DFT results

Compound & Space group & System & Functional & Remark & Result & measured \\
\hline
KO6SrTi2 & P4/mmm & - & SevenNet-0 (machine-learned potential) & - & elastic constant C44 70.54 GPa; Poisson's ratio (Hill average) 0.293; longitudinal speed of sound in a polycrystal 7.841 km/s; transverse speed of sound in a polycrystal 4.245 km/s; elastic Debye temperature 610.2 K & - \\
Al3Ni2Rh & P-3m1 & - & HSE03 & - & volume 12.3 Å³/atom & - \\
Cl2FY & P63/mmc & - & HSE06+D3 & - & density 3.425 g/cm³; mean distance to the nearest neighbour 2.549 Å; lattice constant a 3.897 Å; lattice constant c 13.18 Å; mean distance from the Cl site to its 6 nearest neighbours 2.848 Å & - \\
CdMg2Zr2 & I4/mmm & - & MACE-MPA-0 (machine-learned potential) & - & volume 21.9 Å³/atom & - \\
As3Ga3In2P2 & Imm2 & - & r²SCAN & - & volume 23.9 Å³/atom & - \\
GeMgO4Zn & Imma & - & DFT-LDA & - & mean electronic relative permittivity 3.914; long-wavelength refractive index (mean over directions) 1.978 & - \\
K2Mg3P4Pb & C222 & - & HSE & - & calculated band gap 1.03 eV & - \\
GeO4Sn & Cc & - & r²SCAN & - & lowest optical phonon at the zone centre (negative if imaginary) 19.10 cm⁻¹; mean electronic relative permittivity 2.726; long-wavelength refractive index (mean over directions) 1.651 & - \\
B5N4Sb & Imm2 & - & GFN1-xTB (tight binding) & without LO-TO splitting & highest zone-center phonon frequency 1021 cm-1 & - \\
Ti2CSi & P63/mmc & +1.5% biaxial strain in the (0001) plane & HISS & - & calculated band gap 0.00 eV & - \\
AgAu2CaZn2 & P-3m1 & biaxially strained by -1% in the (0001) plane & HSE & - & calculated band gap 0.00 eV & - \\
PNO2F6 & Cmmm & at 1.5 GPa & rVV10 & without LO-TO splitting & highest zone-center phonon frequency 2326 cm-1 & - \\
stannite CdCu2GeSe4 & - & +1.6% strain along [100], no Poisson relaxation & GGA-PBEsol & - & lowest optical phonon at the zone centre (negative if imaginary) 45.66 cm⁻¹ & - \\
BBa3N3 & P4/mmm & - & PET-MAD-S 1.6 (machine-learned potential) & - & formation energy -1.07 eV/atom & - \\
CuGePSe & R3m & - & HSE & - & lowest optical phonon at the zone centre (negative if imaginary) 63.38 cm⁻¹ & - \\
CMgTa3 & Pm-3m & - & PET-MAD-S 1.6 (machine-learned potential) & - & volume 15.9 Å³/atom & - \\
CdMg3O4 & P-4m2 & - & GGA-PBEsol & - & lowest optical phonon at the zone centre (negative if imaginary) 86.43 cm⁻¹ & - \\
Al4InN5 & R-3m & biaxially strained by +1.6% in the (0001) plane & GGA-PBEsol & without LO-TO splitting & highest zone-center phonon frequency 760 cm-1 & - \\
AsB2GaN2 & P3m1 & - & BEEF-vdW & - & density of states within about 0.4 eV of the Fermi level 0.184 states/eV per atom & - \\
Cu6MoNb & P4/mmm & - & HSE & - & bulk modulus 173 GPa & - \\
NiSr & P63/mmc & - & HSE & - & volume 25.1 Å³/atom & - \\
Cd4S3Te & Amm2 & - & OFR2 & - & formation energy -0.64 eV/atom & - \\
Hf3In & Fmmm & - & vdW-DF3-opt1 & - & volume 21.2 Å³/atom & - \\
S4Sn3Te2 & P-3m1 & - & r2SCAN+rVV10 & - & density of states within about 0.2 eV of the Fermi level 0.246 states/eV per atom; shear modulus (Hill average) 13.87 GPa; Young's modulus (Hill average) 36.20 GPa; elastic constant C11 84.35 GPa; elastic constant C12 40.86 GPa; elastic constant C13 13.39 GPa & - \\
Ca2Pt3Sn & R-3m & - & r²SCAN & - & volume 19.9 Å³/atom & - \\
MoSe3TeZr & P3m1 & - & BEEF-vdW & - & formation energy -0.71 eV/atom & - \\
AuMg2Ni & P4/mmm & - & PET-OMat-S (machine-learned potential) & - & formation energy -0.36 eV/atom & - \\
wurtzite CdS & P63mc & +1% uniaxial strain along [0001] & r2SCAN+D3(BJ)-ATM & - & static dielectric constant 8.8 & unstrained CdS (P63mc): static permittivity = 9.3 \\
AlCuMg2Se4 & I-42m & +3% biaxial strain parallel to (100), zero out-of-plane strain & SOGGA & - & energy relative to the unstrained cell 15.57 meV/atom; mean in-plane stress, positive in tension 3.380 GPa & - \\
Pd3PtSc4Zn2 & Cm & - & HISS & - & density of states within about 0.4 eV of the Fermi level 0.449 states/eV per atom; energy of mixing from Sc2Pd2Zn and Sc2Pt2Zn in the Immm structure -6.155 meV/atom & - \\
BrCdF2Rb & P4mm & - & MS-PBEl & - & volume 26.2 Å³/atom & - \\
AgAuK6O2 & P-6m2 & - & GGA-PBEsol & - & volume 30.7 Å³/atom & - \\